Computed values

We ran r²SCAN+rVV10 on K<sub>2</sub>Li<sub>2</sub>NpTe<sub>4</sub> (C2/m, #12) and found that its magnitude of C<sub>Q</sub>(Li) is 0.022 MHz and its Li NQR frequency ν<sub>NQR</sub> (highest line) is 0.011 MHz.